Computed values

When a (001)-oriented CaTiO₃/CaZrO₃ perovskite superlattice (1 + 1 cation layers per period, relaxed at zero stress, P21) is calculated with HSE06 on r²SCAN+rVV10 geometries (remark: not checked against measurements), the calculated E_g is 4.28 eV.